We ran r2SCAN molecular dynamics on the recoil ejection of SiF from the surface of chlorine-terminated silicon (100)-(2×1) with singly capped dimer atoms and 6.8 × 10¹⁴ cm⁻² of fluorine in place of chlorine (kick along the outward normal to the group SiF as a whole, which has 3 Si-Si bonds to the surface and whose Si lies 1.51 Å below the highest atom, 1.18 nm² cell at 0 K, one trajectory after a recoil of 8.553 eV) and found that its SiF height at 8.97 fs relative to its initial position is 0.52 angstrom, its SiF height at 18.76 fs relative to its initial position is 1.03 angstrom, its SiF height at 30.52 fs relative to its initial position is 1.52 angstrom, its SiF height at 45.05 fs relative to its initial position is 2.03 angstrom, its SiF height at 60.56 fs relative to its initial position is 2.51 angstrom and its SiF height at 79.95 fs relative to its initial position is 3.05 angstrom.